Simulation summary

Compound & Case & Method & Remark & Result \\
\hline
α-Al$_{2}$O$_{3}$(1$\bar{1}$02) after hydroxylation, with 4.1 OH/nm² in terminal and 4.1 OH/nm² in bridging positions & surface Al atom (bonded to 6 O; 1.6 Å below the adsorbate-free surface's top heavy atom) beside reacted HF (split into F (on Al) and H (on O)), coverage 0.82 per nm² & PBEsol ΔSCF on r2SCAN+rVV10 geometries & its lab check passed, but had no case like this; its calibration, in a metal, may not carry over; other products may be lower & core-level Al 2p3/2 binding energy (from the vacuum level of the adsorbate-free surface, calibrated to one measured line) 78.92 eV \\
hydroxylated monoclinic ZrO2(001), with 7.5 bridging OH per nm² & Al atom (in C4H10Al; bonded to 2 C, and to 2 O of the surface) of the adsorbed product of the step O-H* + AlEt3 → O-AlEt2* + C2H6, coverage 0.93 per nm² & HSE06 ΔSCF on r2SCAN+rVV10 geometries & its lab check passed, but had no case like this; its calibration, in a metal, may not carry over; the product may have lower forms & core-level Al 2p3/2 binding energy (from the vacuum level of the adsorbate-free surface, calibrated to one measured line) 77.29 eV \\
bare Al(111) & surface Al atom (bonded to 4 Al, and to Cl and W of the adsorbate; 1.2 Å above the adsorbate-free surface's top heavy atom) beside the adsorbed product of the step WCl4* → WCl3* + Cl* (earlier: WCl5 dissociates at its bond to Cl), coverage 0.91 per nm² & r2SCAN ΔSCF on r2SCAN+rVV10 geometries & its lab check passed, but had no case like this; the product may have lower forms & core-level Al 2p3/2 binding energy (from the Fermi level, calibrated to one measured line) 72.68 eV; core-level Al 2p3/2 binding-energy shift (relative to the substrate's own line) 0.03 eV; initial-state part of the Al 2p3/2 shift (relative to the substrate's own line) -0.07 eV; final-state (screening) part of the Al 2p3/2 shift (relative to the substrate's own line) 0.10 eV \\
AlN(0001) with 0.75 F per top-layer Al atom & surface Al atom (bonded to 3 N, and to C of the adsorbate; 1.8 Å below the adsorbate-free surface's top heavy atom; one of 2 alike) beside intact adsorbed SiMe3Cl, coverage 1.00 per nm² & HSE06 ΔSCF on r2SCAN+rVV10 geometries & its lab check passed, but had no case like this; the slab has an unscreened polarization field; the slab's own field lowers the top's lines by roughly 0.55 eV against the substrate's; its calibration, in a metal, may not carry over; at best metastable, as a reacted form is lower; a bond of the surface opens & core-level Al 2p3/2 binding energy (from the vacuum level of the adsorbate-free surface, calibrated to one measured line) 80.77 eV \\
bare Si$_{0.5}$Ge$_{0.5}$(100) slab with surface dimers buckled in a p(2 × 2) pattern & Al atom (bonded to 2 C and Cl, and to Ge of the surface) of intact adsorbed AlMe2Cl, coverage 0.82 per nm² & HSE06 ΔSCF on r2SCAN+rVV10 geometries & its lab check passed, but had no case like this; one random arrangement of the alloy; its calibration, in a metal, may not carry over; at best metastable, as a reacted form is lower & core-level Al 2p3/2 binding energy (from the vacuum level of the adsorbate-free surface, calibrated to one measured line) 77.88 eV \\